Computed values

DFT (r2SCAN) predicts that Mg3Ga4Al4 in Immm has an optical reflectivity R at 450 nm of 76 %, an optical reflectivity R at 550 nm of 72 %, an optical reflectivity R at 633 nm of 67 % and an optical reflectivity R at 650 nm of 67 %.